| Formula | System | Method | Remark | Charge state stable throughout the band gap of amorphous In3GaZn2O8 [e] |
|---|---|---|---|---|
| interstitial H near the interface of amorphous HfO2 on amorphous In3GaZn2O8 | 0.1 Å into the amorphous HfO2 from interface 2, bonded to 1 O at charge +1, bonded to 1 Hf + 1 In at charge -1 | r2SCAN | one site in one model; shallow levels aren't counted | 1 |